First-principles data

[r²SCAN] PdCd2In intermetallic (P6_3/mmc): (ρλ)_max (worst transport axis) = 21.8 ×10⁻¹⁶ Ω m²
[r2SCAN+rVV10] TlIrH2Cl8 (P-1): effective mass of electrons at an angle of 5° to [110] = 1.5 m₀, effective electron mass at 5° to the ab-plane normal = 3.8 m₀, effective mass of electrons at an angle of 4° to [1−10] = 13 m₀
[r2SCAN shifted to the HSE06 gap] LiScSe2 (lithium scandium selenide) (R-3m): static index of refraction (electronic only) = 2.59, high-frequency dielectric constant = 6.70, index of refraction n for 589 nm light = 2.82, birefringence in the long-wavelength limit = 0.177, birefringence at 589 nm = 0.273, direct absorption edge (α = 1 μm⁻¹) = 3.00 eV
[r2SCAN+rVV10 shifted to the HSE06 gap] C18H26CuN4O8S2 (P-1): direct absorption edge (α = 1 μm⁻¹) = 3.32 eV, theoretical E_onset − Eg = 0.29 eV, direct absorption edge (α = 10 μm⁻¹) = 3.58 eV, absorption coefficient at 589 nm from direct transitions = 0.00 per μm, limiting efficiency of a 0.5-micrometre-thick solar cell based on the direct absorption spectrum = 1.3 %
[r²SCAN] Y2Ru3Pt intermetallic (R-3m): E_f = -0.56 eV per atom
[r2SCAN+rVV10] Tl2B2S5 (Cmcm): conduction-band effective mass along c = 0.70 m₀, electron effective mass along a = 1.4 m₀, me* along b = 3.3 m₀
[r²SCAN] α-Na2S2 (P-62m): density-of-states mass of conduction electrons = 1.0 m₀, 300 K effective density of conduction-band states NC = 2.5e+19 cm^-3, energy separation to the next conduction band = 0.13 eV, mh* = 1.3 m₀, density-of-states mass md* for holes = 2.4 m₀, effective density of states for holes at T = 300 K = 9.5e+19 cm^-3
[r²SCAN] olivine-type Mn2SiS4: band gap pressure coefficient = -57.1 meV/GPa, theoretical ∂Eg/∂(ln V) = 3.46 eV, theoretical dE_g^dir/d ln V = 3.46 eV, slope of ln(magnetic moment) vs. ln(volume) = 0.17, bulk modulus = 60.6 GPa